Simulation summary

[a mean-field microkinetic model on r2SCAN+rVV10//rev-vdW-DF2 (worse than guessing on published processes)] thermal ALD of Rh on Rh(111) from Rh(Me-amd)(CO)2, then AlH3(N(CH3)3), doses: 10 Pa for 2 s then 100 Pa for 10 s, with 5 s purges, Me-amd: N,N'-dimethylacetamidinate (remark: this model missed its lab check; the model has no sink for the precursor's carbon, so any that stays limits growth; the slab's lower magnetic state isn't used; the cycles deposit an excess of the co-reactant's metal, with solid RhAl favoured; the co-reactant alone keeps depositing its own metal): net Rh growth per cycle (300 °C) = 0.00 atoms/nm²